Simulation summary

formula & system & method & remark & shortest Mg-Ru distance from the solute [Å] & Bader charge of the Mg solute [e] & Voronoi volume of the Mg solute [Å³] \\
\hline
Mg at the Ru(0001)/Ta-terminated WC-type TaN(0001) coincidence interface & most stable site, one solute atom per 1.01 nm², matched at 16:13 surface cells, rotated by 13.9°, TaN strained by 2.2% and 2.2% & r2SCAN & an idealized interface, with no sites tried inside the TaN & 2.65 & 1.60 & 14.3 \\